Calculated properties

Task: estimate the r2SCAN+rVV10 result for a freestanding HfO2 membrane with (001) faces and 4 cation layers, derived from the polar oIII polymorph (Pca2_1) (P ∥ c, 1×2 cell, 1 O²⁻ moved (P− face → P+ face) per 52 Å²) (remark: not checked against measurements; it may have no barrier to the lower form; only metastable).
Answer: surface stress along the cell's 5.01 Å edge (positive if tensile) 0.39 N/m, surface stress perpendicular to the cell's 5.01 Å edge (positive if tensile) -0.74 N/m and magnitude of the shear surface stress along the cell's 5.01 Å edge 0.26 N/m